| Formula | System | Theory | Remark | Energy of mixing from SrBi2O4 and BaBi2O4 as such sheets [meV/atom] |
|---|---|---|---|---|
| BaSrBi4O8 | 2D slab | HSEsol | doubtful: it includes the strain energy of another functional's geometry | 4.894 |